Zr3GeO8 (space group P2/m, #10) by SevenNet-l3i5 (machine-learned potential) → bulk modulus 198 GPa
Mg4ZnO5, (100)-cut slab, about 13 Å thick ({211} on the underlying cubic axes) by HSE06@PBE → electron affinity 3.88 eV
Ca4SiGe (space group P4/mmm, #123), Bi_Ge, 1 in 4 by PBEsol → theoretical widest gap near the Fermi level 0.409 eV, theoretical gap between filled and empty levels 0.000 eV
wurtzite gallium(III) nitride (space group P6_3mc, #186), C_N, 1 in 18 by PBEsol → substitution energy 3.75 eV
AgCuAl2 (space group Imm2, #44), (100) facet, 8.7 Å film by PBE → surface energy 0.95 J/m²
Ce2ZrO6 (space group P-3m1, #164), (10-10) facet, 6.6 Å film by PBE → surface energy 1.08 J/m²
Hf2Ti4C3N3 (space group C2, #5) by PBE → density of states within about 0.4 eV of the Fermi level 0.311 states/eV per atom
HfVO4 (space group Pc, #7), (010) facet, 14.8 Å film by PET-OMat-S (machine-learned potential) → surface energy 1.36 J/m²
niobium phosphide (NbP) (space group I4_1md, #109) by WC (remark: doubtful: it includes the strain energy of another functional's geometry) → formation energy -1.10 eV per atom
MnFe (space group Pm-3m, #221) by PBEsol → net magnetic moment 1.47 μB per atom
Pt3Te4S2 (space group R3, #146) by PET-OMat-S (machine-learned potential) → elastic constant C44 19.97 GPa, highest zone-centre vibration of the computed cell 246.0 cm⁻¹, Poisson's ratio (Hill average) 0.254, longitudinal speed of sound in a polycrystal 2.915 km/s, transverse speed of sound in a polycrystal 1.673 km/s, elastic Debye temperature 192.0 K
1T-PtSe2 (space group P-3m1), sheet, 3 layers by PBE+D3(BJ) → mean distance to the nearest neighbour 2.521 Å, height between the outermost atoms 12.42 Å, mean spacing of the layers 4.901 Å
Hf3TiS8 (space group P2/m, #10), neutral V_S (site 1 of 4), 24-atom cell by r2SCAN+D3(BJ) → mean outward shift of the defect site's first shell of neighbours 0.087 Å, largest shift of a host atom 0.108 Å
W4Cr (space group R-3m, #166) by PET-OMat-S (machine-learned potential) → volume 15.4 Å³ per atom
PbSiCTe (space group R3m, #160), 2D form, 1 layer by rVV10 → formation energy 0.67 eV per atom
TiPtSi2 (space group Pmn2_1, #31) by LDA → density of states within about 0.2 eV of the Fermi level 0.431 states/eV per atom